Computed values

Mg atom adsorbed on free-standing graphene containing a divacancy with 4 O-for-C substitutions around its edge
functional: HSE06+rVV10 on r2SCAN+rVV10 geometries
remark: the same calculation in r2SCAN+rVV10 missed its lab check; the top is a crossing of two electronic states; may not be converged
relative energy of the permeation transition state (reference: isolated atom): -0.45 eV
energy change from an adatom on the pristine sheet to the transition state for crossing the sheet: -0.28 eV

pair of neutral B and Cl atoms in vacuum, for the lowest state found, signed by the polarity of the chlorine end
functional: scalar-relativistic r2SCAN
dipole at 0.7 Å internuclear separation: 0.40 D
dipole at 0.8 Å internuclear separation: 4.75 D
dipole at 0.9 Å internuclear separation: 4.90 D
dipole at 1 Å internuclear separation: 4.84 D
dipole at 1.1 Å internuclear separation: 4.71 D
dipole at 1.2 Å internuclear separation: 4.48 D

product complex of the vapor-phase ligand redistribution Al(CH₃)₂Cl + Zn(C₂H₅)₂ → Al(C₂H₅)(CH₃)Cl + Zn(C₂H₅)(CH₃), in the singlet electronic state
functional: PBE0-D3(BJ)//ωB97X-D3(BJ)
remark: not checked against measurements
H_rel (298 K, separated reactants as zero): -64.7 kJ/mol

Ta (tantalum metal) (Im-3m), ledge along [001] on the (110)-oriented surface, no reconstruction, monolayer-high, from the (210) vicinal surface with 7.0 Å wide terraces
functional: GGA-PBEsol
remark: the same calculation in r2SCAN+rVV10 missed its lab check
step energy per repeat unit along the edge: 510 meV
formation energy per unit length of step edge: 155.4 meV/Å

α-cristobalite SiO₂(101) with 4.9 Q³ silanols/nm², O atom (in a molecule with no bond to the surface; bonded to C; accepting 2 H bonds from O) of intact adsorbed EtCOOH, θ = 0.61 nm⁻²
functional: r2SCAN+rVV10
length of the O–C bond: 1.23 Å
shortest H···acceptor distance among hydrogen bonds accepted from O: 1.70 Å
height above the topmost non-hydrogen atom of the adsorbate-free surface: 1.1 Å

low-density a-InGaZnO₄ (5.24 g/cm³) with interstitial O, at a site where it rests at charge 0 as a peroxide ion, with O bonded to Ga at 1.86 Å, In at 2.18 Å, and O bonded to Zn at 2.02 Å, In at 2.18 Å, Fermi level at the conduction band minimum, against ½O2
functional: HISS
remark: a learned potential made the glass; not checked against measurements, and a related check on crystals missed; one site in one model
E_f (q = 0): 0.75 eV
E_f (q = -2): -1.72 eV

bare (001) surface of monoclinic HfO₂, surface Hf atom (bonded to 5 O, and to O of the adsorbate; 0.9 Å below the adsorbate-free surface's top heavy atom; one of 2 alike) beside reacted H2O (split into OH (on Hf) and H (on O)), θ = 0.95 nm⁻²
functional: r2SCAN ΔSCF on r2SCAN+rVV10 geometries
remark: its lab check passed, but had no case like this; the surface is metastable, as it has a lower form; its calibration, in a metal, may not carry over; other products may be lower; less sure for a transition metal in a compound
Hf 4f7/2 XPS peak position on a binding-energy scale zeroed at the adsorbate-free surface's vacuum level and calibrated with one measured line: 22.02 eV

C₂H₂(ads) → CHC(ads) + H(ads) on Al-terminated Al₃Ti(110)
functional: RPBE//rev-vdW-DF2
E_a from the adsorbed reactant: 0.96 eV
transition-state energy relative to the gas-phase reactant: -0.53 eV

pristine iridium (111) substrate, surface Ir atom (bonded to 9 Ir, and to Cl and Hf of the adsorbate; 0.1 Å above the adsorbate-free surface's top heavy atom) beside intact adsorbed HfCl4, θ = 0.98 nm⁻²
functional: PBEsol ΔSCF on r2SCAN+rVV10 geometries
remark: its lab check passed, but had no case like this
Ir 4f7/2 binding energy (referenced to the Fermi level, calibrated to one measured line): 60.53 eV
Ir 4f7/2 CLS relative to the substrate component: -0.28 eV

α-aluminium oxide, Ir(Al) defect, net magnetization 1 μB (q = +1), 0 μB (q = 0)
functional: HISS
remark: such values missed their lab check
emission linewidth at 0 K for electron capture by the +1 charge state: 0.74 eV
spectral width of the emission at T = 0 K (h⁺ capture, initial q = 0): 0.73 eV

Be-doped rock-salt MgO (4 Be replacing Mg in 16 formula units), 0% equibiaxial strain in the (111) film plane, single quasirandom cell in space group P1, a ≤ b ≤ c in the pseudocubic frame
functional: GGA-PBEsol
remark: the same calculation in r2SCAN+rVV10 missed its lab check; for one orientation of the dopants; r2SCAN+rVV10 missed a lab check of how strain shifts anatase's soft mode
soft phonon frequency for polarization along a: 383 cm⁻¹
polar soft-mode frequency ω_SM along b: 383 cm⁻¹
frequency of the soft mode polarized along c: 424 cm⁻¹
soft-mode dielectric strength normalised to the sum over all polar phonons (E ∥ a): 0.08
soft-mode fraction of the ionic dielectric tensor component ε_ion,bb: 0.10
Δε_soft/ε_ion along c: 0.06

Br-terminated Si(001)-(2×1) except at the reaction site, reaction Si2H6(g) → Si2H5* + H* (dissociative adsorption) at the two atoms of one dimer (bare Si and bare Si), 2.36 nm² surface cell
functional: r2SCAN+rVV10
transition-state interatomic distance of the Si–Si bond made in the reaction: 2.94 Å
d(H–Si) at the TS (bond formed): 1.59 Å
d(Si–H) at the TS (bond cleaved): 1.74 Å
ν_i(TS), lower bound: 132 cm⁻¹

amorphous AlF₃ model, reaction AlCl2* + F* + HCl(g) → AlCl3* + HF(g) at a top Al atom (originally bonded to 5 F), 1.39 nm² surface cell
functional: rev-vdW-DF2//r2SCAN+rVV10
remark: not checked against measurements; a state may be metastable; one site of one small amorphous model
energy change on ligand uptake: 0.86 eV

CuAl (C2/m), W(Cu) defect, Cu site with multiplicity 2 and Wyckoff letter a, axes chosen so that β = 125°
functional: r²SCAN
defect relaxation volume (240-site supercell): 11.4 Å^3
distance from the point-defect atom to the closest aluminum atom: 2.56 Å
net atomic charge of the W defect atom from Bader analysis: -2.51 e

the gas-phase dissociative ionization e⁻ + In(vinyl) → In + C2H3⁺ + 2 e⁻
functional: r2SCAN-D4//ωB97X-D3(BJ)
remark: not checked against measurements
0 K thermochemical threshold energy: 11.14 eV

the reaction CH3NCH2* → CH3NCH* + H* on Si-terminated hexagonal MoSi2(10-11)
functional: harmonic transition-state theory on optB88-vdW//rev-vdW-DF2
remark: the same calculation in rev-vdW-DF2 missed its lab check on barriers
log10(k_1/s⁻¹), forward step, T = 200 °C: 3.1
log10(k_1/s⁻¹), forward step, T = 300 °C: 4.8
log10(k_1/s⁻¹), forward step, T = 400 °C: 6.1
log₁₀(k_−1/s⁻¹), reverse step, per site with θ = 1 for each reacting adsorbate, T = 300 °C: 2.8
log10 of the reactive sticking coefficient at 300 °C: 0.0

YCd3 (Cmcm), r2SCAN structure, axes c < a < b
functional: HSE06 + Boltzmann transport with a constant relaxation time
remark: the same calculation in r2SCAN missed its lab check on Hall coefficients for a constant mean free path; the mean Hall coefficient's sign depends on the scattering that is assumed
ordinary R_H (B ∥ a, B → 0, 295 K): -1.38 ×10⁻¹⁰ m³/C
ordinary Hall coefficient R_0 at 295 K in a weak field parallel to b (negative for electron-like carriers): -1.30 ×10⁻¹⁰ m³/C
ordinary weak-field Hall coefficient at 295 K with the field along the c axis (negative for electron-like carriers): 0.653 ×10⁻¹⁰ m³/C
ordinary Hall effect (OHE) coefficient averaged over orientations at 295 K (weak field, negative for electrons): -0.676 ×10⁻¹⁰ m³/C

pair of neutral Tc and Os atoms in vacuum, lowest-lying state found, measured from the free-atom dissociation limit
functional: scalar-relativistic CCSD(T)
remark: not checked against measurements
interaction potential at an internuclear distance of 0.35 Å: 10876.6 eV
interaction potential at an internuclear distance of 0.4 Å: 7453.7 eV

clean Si(001)-(2×1) with a single substitutional Sn in the top layer, at the nearest equivalent site not directly bonded to the reaction site, reaction BH3(g) → BH2* + H* (dissociative adsorption) at the two atoms of one dimer (bare Si and bare Si), 2.36 nm² surface cell
functional: r2SCAN+rVV10
remark: not checked against measurements
ΔE_ads before reaction (negative if bound): -2.16 eV
energy of the product relative to the separated reactants: -2.09 eV

bare Mo(110), C atom (bonded to H, 2 C and Ru; one of 3 alike) of intact adsorbed (2,4-dimethylpentadienyl)(ethylcyclopentadienyl)ruthenium, coverage 0.89 per nm²
functional: RPBE ΔSCF on r2SCAN+rVV10 geometries
remark: not checked against measurements; partly dissociated, with a bond stretched by over 18%
core-level C 1s binding-energy shift (relative to C bonded to H, 2 C and Ru in gaseous Ru(EtCp)(dmpd), 1.43, 1.43 and 2.22 Å from its heavy neighbours, after adding the adsorbate-free surface's work function): -1.05 eV

pristine NiSi(010) in the Pnma setting with b as the smallest lattice parameter, Si atom (bonded to 3 C and Cl) of intact adsorbed SiMe3Cl, θ = 0.89 nm⁻²
functional: PBEsol ΔSCF on r2SCAN+rVV10 geometries
remark: not checked against measurements; the thin slab distorts; the surface is metastable, as it has a lower form; at best metastable, as a reacted form is lower; the hole is probably overscreened in this small cell
BE(Si 2p3/2) + Φ(adsorbate-free surface) − BE(Si 2p3/2, Si bonded to 3 C and Cl in SiMe3Cl gas): -0.70 eV

lanthanum-doped Hf₀.₅Zr₀.₅O₂ in the polar Pca2_1 phase, La on 6.25% of cation sites with compensating V_O on 1.56% of O sites, on a (111) polar-phase template at -1% epitaxial strain, in its own energetically favored orientation, one Hf₁₅Zr₁₅La₂O₆₃ quasirandom configuration
functional: r2SCAN+rVV10
ECN of La: 6.6
mean interatomic distance from La to its bonded neighbors: 2.386 Å
ECN of Hf: 6.7
mean interatomic distance from Hf to its bonded neighbors: 2.126 Å
ECN of Zr: 6.6
mean interatomic distance from Zr to its bonded neighbors: 2.135 Å

the gas-phase reaction TiCl(NH2)3 → Ti(NH2)3 + Cl
functional: a collision-limit estimate on r2SCAN-D4//PBE0-D3(BJ)
remark: not checked against measurements
log10 of the upper limit to the high-pressure-limit rate constant (s⁻¹) at 200 °C: -33.6
log10 of the upper limit to the high-pressure-limit rate constant (s⁻¹) at 300 °C: -24.7
log10 of the upper limit to the high-pressure-limit rate constant (s⁻¹) at 400 °C: -18.5

gas-phase ion-pair formation e⁻ + ZnCl(StBu) → Zn(StBu)⁺ + Cl⁻ + e⁻
functional: r2SCAN-D4//ωB97X-D3(BJ)
remark: not checked against measurements
0 K thermochemical threshold energy: 8.50 eV

pair of neutral Ni and Rh atoms in vacuum, collision treated classically, repulsive wall only, lowest state found, as a function of relative translational energy
functional: scalar-relativistic LDA
remark: not checked against measurements
momentum-transfer cross section at 100 eV: 3.78 Å²
momentum-transfer cross section at 300 eV: 2.44 Å²
momentum-transfer cross section at 1000 eV: 1.38 Å²
momentum-transfer cross section at 3000 eV: 0.758 Å²

In-Ga-Zn oxide (amorphous, 5:1:3 metal atomic ratio), H atom (neighbours Zn at 1.74 Å (which has 3 O), In at 1.89 Å (5 O); nearest O at 2.59 and 2.61 Å) at an O vacancy holding two H (charge 0; as two H on metals; the missing O was bonded to 3 In and 1 Zn; nearest metals In at 2.0 Å, In at 2.5 Å, Zn at 2.5 Å, In at 2.7 Å and In at 2.8 Å)
functional: HSE06 on r2SCAN geometries
remark: such values missed their lab check, which had only other elements; a learned potential made the glass; includes a lasting rearrangement of the glass
NQCC C_Q for ²H: 0.052 MHz
EFG tensor asymmetry: 0.42

overall reaction TiCl₄(g) + (4/3) Si₃H₈(g) = TiSi₂(s) + 2 SiCl₂(g) + (16/3) H₂(g)
functional: RPBE//rev-vdW-DF2
remark: this method missed its lab check, putting depositions too far uphill
ZPE-uncorrected reaction energy (electronic energies only): 2.67 eV
reaction free energy ΔG(T = 200 °C, p_i = 1 bar for each gas): -0.27 eV
reaction free energy ΔG(T = 300 °C, p_i = 1 bar for each gas): -0.82 eV
reaction free energy ΔG(T = 400 °C, p_i = 1 bar for each gas): -1.37 eV

wurtzite Al0.67Sc0.33N with Ga on 16.7% of the cation sites, stress-free, one quasi-random Al24Sc16Ga8N48 cell, single domain
functional: r²SCAN
remark: not checked against measurements
piezoelectric coefficient e33: 2.23 C/m2
piezoelectric coefficient e31: -0.67 C/m2
piezoelectric coefficient e15: -0.24 C/m2
piezoelectric stress constant e31,f of a clamped thin film: -1.97 C/m2

CdI2-type hafnium disulphide, W(Hf) defect
functional: DD-RSH-CAM
nearest-neighbour W–S distance, charge state -1: 2.50 Å
W dopant offset from the lattice site at q = -1: 0.00 Å

bare W(110), reaction SiH3(NiPr2) → SiH2(NiPr2)* + H* (SiH3(NiPr2) = (diisopropylamino)silane) at a full inhibitor layer of aniline (bound by aniline → C6H6N* + ½ H2; 2.0 per nm²), less one molecule per cell,, 1.48 nm² cell, gas at 10 Pa
functional: transition-state theory on rev-vdW-DF2//r2SCAN+rVV10
remark: not checked against measurements; other bonds change too; with estimated vibrations
log10 of the net rate per site in s⁻¹ at 150 °C, ignoring competing reactions: 4.3
log10 of the net rate per site in s⁻¹ at 250 °C, ignoring competing reactions: 4.3
log10 of the net rate per site in s⁻¹ at 350 °C, ignoring competing reactions: 4.3

reaction Ta((CH3)3CN)(N(CH3)2)2(NH2)* + H* → Ta((CH3)3CN)(N(CH3)2)(NH2)* + HN(CH3)2* on N-terminated ε-TaN(10-11)
functional: harmonic transition-state theory on RPBE//rev-vdW-DF2
remark: a lower minimum lies just before the saddle
log₁₀(k_1/s⁻¹), forward step, per site with θ = 1 for each adsorbed reactant, T = 200 °C: 7.2
log₁₀(k_1/s⁻¹), forward step, per site with θ = 1 for each adsorbed reactant, T = 300 °C: 8.6
log₁₀(k_1/s⁻¹), forward step, per site with θ = 1 for each adsorbed reactant, T = 400 °C: 9.6

a (101) superlattice of rutile TiO2 and ZrO2, 1 and 1 cation planes in turn, stress-free, space group Pc
functional: HSE06 on r2SCAN+rVV10 geometries
remark: not checked against measurements
calculated band gap E_g: 4.08 eV